{"compound": "Ge4IrPd2", "space_group": "P-1", "method": "PET-MAD-S 1.6 (machine-learned potential)", "arithmetic mean of the Voigt and Reuss shear moduli [GPa]": 51.61, "Hill Young's modulus EH [GPa]": 135.2, "VRH Poisson's ratio": 0.309, "longitudinal wave velocity of the polycrystalline aggregate [km/s]": 4.383, "transverse wave speed cT in a polycrystalline solid [km/s]": 2.303, "elastic Debye temperature θD [K]": 298.5}
{"compound": "HfPtS8Sn2", "space_group": "C2/m", "method": "PET-OMAD-S (machine-learned potential)", "volume [Å3/atom]": 22.0}
{"compound": "Ba5Bi2OTe", "space_group": "P4/mmm", "method": "MACE-MPA-0 (machine-learned potential)", "arithmetic mean of the Voigt and Reuss shear moduli [GPa]": 16.53, "Hill Young's modulus EH [GPa]": 41.84, "elastic stiffness constant C11 [GPa]": 56.11, "elastic stiffness constant C12 [GPa]": 18.84, "elastic stiffness constant C13 [GPa]": 15.51, "elastic stiffness constant C33 [GPa]": 55.85}
{"compound": "At6Cs2Te", "space_group": "I4/m", "system": "at the lattice parameters of Rb2TeAt6", "method": "DFT (PBEsol)", "CBM effective mass [mₑ]": 0.33}